When HfCo3Al2 intermetallic (space group P-3m1) is calculated with Meep, on r2SCAN, the extinction ratio of the wire grid at 365 nm is 30.0 dB and the pass-axis transmittance of the wire grid at 365 nm is 65 %.